compound, system, method, remark, O 1s XPS binding energy shift (initial-state approximation) referenced to the mean of all O sites in the defect-free film [eV], "O 1s binding energy shift in the initial-state approximation, relative to the same atom without the defect [eV]"
amorphous InGaZnO₄ generated with a cooling rate of 3 K/ps, "O atom (bonded to 3 In and 1 Zn; 2.66 Å from the defect) at an O vacancy holding one H (charge +1; as H on metal; the missing O was bonded to 2 Ga and 1 Zn; nearest metals Ga at 1.8 Å, Ga at 2.0 Å, Zn at 2.7 Å, Zn at 2.9 Å and Zn at 3.2 Å)", r²SCAN, "not checked against measurements; a learned potential made the glass; without the cell's charged background, about 0.2 eV higher per unit of positive charge; with the core hole its sign may differ", -0.12, -0.25